Calculated properties

O9Pb3Sn2Ti in Pm, ε_biax = +0.8% in the (001) plane by HSE03 → calculated band gap 2.8 eV